formula & space group & system & method & remark & highest optical phonon frequency at Γ [cm-1] \\
\hline
In$_{3}$Al$_{4}$P$_{4}$As$_{3}$ & R3m, #160 & at 2 gigapascals & DFT (r2SCAN) & without LO-TO splitting & 466 \\